1. In6GaP7 [No. 146]: GAM E_form -0.1 eV/atom